Simulation summary

When BeGaB3O7 (space group C2/m, #12) is calculated with HSE, the atomic volume is 7.5 Å3/atom. When Bi2SF4 (space group Cmcm, #63) is calculated with r2SCAN+rVV10, the atomic volume is 15.8 Å3/atom. We ran r²SCAN on Zr3CS4 (space group R-3m, #166) and found that its atomic volume is 20.5 Å3/atom. We ran r²SCAN on Cu2PdO4 (space group C2/m, #12) and found that its atomic volume is 11.1 Å3/atom. We ran HSE on Ga4Ge3O12 (space group C2/m, #12) and found that its atomic volume is 10.2 Å3/atom. We ran r²SCAN on tristrontium aluminate (space group I4/mmm, #139) and found that its atomic volume is 12.9 Å3/atom. We ran r²SCAN on CaSiP2 (space group I-42d, #122) and found that its atomic volume is 21.6 Å3/atom. We ran r2SCAN+rVV10 on CsY3Te4 (space group R-3m, #166) and found that its atomic volume is 33.6 Å3/atom.